Computed values

According to r2SCAN meta-GGA, In migration by the interstitial mechanism in CdTe (F-43m) (zinc-blende, charge +3) (remark: In r2SCAN a form with the displaced host atom further from the guest, or the host further rearranged, lies up to 0.6 eV below the lowest compact form) has an E_mig for 3D diffusion of 0.87 eV.
According to r2SCAN meta-GGA, interstitial molybdenum diffusion in β-gallium oxide (C2/m) (net charge +4, unpaired electrons: 2) (remark: r2SCAN's barrier changed by +0.31 eV from the smaller supercell to the larger, so it may not be converged in the cell's size; In r2SCAN a form with the displaced host atom further from the guest, or the host further rearranged, lies up to 0.3 eV below the lowest compact form) has a migration energy barrier along the [0 0 1] direction of 1.30 eV.
At the HSE06 hybrid DFT level, vacancy-assisted diffusion of substitutional nitrogen on oxygen sites in tetragonal tin monoxide (P4/nmm) (singly negative) (remark: In r2SCAN, at the highest saddle, a mostly filled level lies 0.15 eV above the host's conduction edge, so with that method's gap the defect may not hold this charge there) shows a migration barrier in the (0 0 1) plane of 1.82 eV and an energy at the top of the highest solute-atom jump of 1.82 eV.
According to CCSD(T) embedded in RPA+, Zn migration by the interstitial mechanism in SiGe (ordered zinc-blende, charge +2) (remark: The region's orbitals weren't clearly set apart from the rest in both structures, so the two regions may not be alike; The program warned of embedding_orbital_count_uncertain) has a barrier to long-range migration in 3D of 0.33 eV.
According to r2SCAN meta-GGA, interstitial titanium diffusion in bixbyite indium oxide (Ia-3) (net charge +4) (remark: In r2SCAN a form with the displaced host atom further from the guest, or the host further rearranged, lies up to 0.2 eV below the lowest compact form) has an E_mig for 3D diffusion of 1.29 eV.
According to RPA+ on HSE06's orbitals, Te migration by the vacancy mechanism in SrTe (rock-salt, charge +2) (remark: not checked against measurements) has a single-hop diffusion barrier at the shortest hop distance of 4.74 Å of 1.78 eV.
According to HSE06 hybrid DFT, interstitial silicon diffusion in wurtzite beryllium oxide (P63mc) (net charge +4) (remark: In r2SCAN another form that isn't compact lies up to 0.5 eV below the one that the barrier counts from) has a migration barrier in the (0 0 1) plane of 2.44 eV.
At the r2SCAN meta-GGA level, Ti migration by the interstitial mechanism in ZnS (F-43m) (zinc-blende, charge +1, unpaired electrons: 3) (remark: If the spin changes on the way, to 1 unpaired electrons, the barrier in r2SCAN could be as low as 1.22 eV; If the spin changes on the way, to 1 unpaired electrons, the barrier in HSE06 could be as low as 1.34 eV) shows an E_mig for 3D diffusion of 1.48 eV.